Task: estimate the rev-vdW-DF2 result for the reaction Rh(C2H5)Cl2* + H* → RhCl2* + C2H6* on Al/Rh-terminated RhAl(110) (remark: this method missed its lab check).
Answer: activation barrier with respect to the separately adsorbed reactants 0.83 eV

Q: What does RPBE//rev-vdW-DF2 give for the elementary step cyclo[CCHCHCHCHCH]* + O* -> cyclo[CCCHCHCHCH]* + OH* on the Rh(111) surface?
A: The activation barrier with respect to the separately adsorbed reactants is 1.56 eV.